formula, case, functional, remark, shortest bond from adsorbate Cl to surface Ru [Å], shortest bond from adsorbate O to surface Ru [Å], shortest bond from adsorbate Mo to surface O [Å], largest change in Mo-O bond length on adsorption [Å], largest change in Mo-Cl bond length on adsorption [Å]
"MoO2Cl2 adsorbed on Ru(0001), with a quarter layer of O in hcp hollows (2×2)", "coverage 0.99 per nm², intact", r2SCAN+rVV10, "at best metastable, as a reacted form is lower in r2SCAN+rVV10", 2.43, 2.16, 2.01, 0.239, 0.230